DFT results

With LAK on r2SCAN geometries, we obtain for a Ga atom (bonded to 5 O; 3.53 Å from the defect) at interstitial H (charge +1; as a hydroxyl; nearest metals Zn at 2.6 Å, In at 2.6 Å, In at 2.7 Å, Ga at 3.4 Å and Ga at 3.4 Å) in amorphous phase of InGaZnO$_4$ (270 K/ps quench) (remark: such values missed their lab check; a learned potential made the glass) a nuclear quadrupole coupling constant C_Q of ⁷¹Ga of -12.6 MHz.